Computed values

EAM (force field) run on Ag5Al4 (P-1), -0.75% uniaxial strain along [001] finished: energy relative to the unstrained cell = 0.286 meV/atom, uniaxial stress, positive in tension = -0.738 GPa
DFT (r2SCAN) run on Nb3Mo2Cu2 (R3m), at 4.5 GPa finished: change in volume = -2.412 %
MACE-MPA-0 (machine-learned potential) run on monoclinic Zn2Sn2SiO8 (C2/m, no. 12) (remark: without LO-TO splitting) finished: highest zone-center phonon = 763 cm⁻¹
DFT (r2SCAN) run on trigonal Ba3MgTa2O9 (P-3m1, no. 164) finished: theoretical band gap = 3.89 eV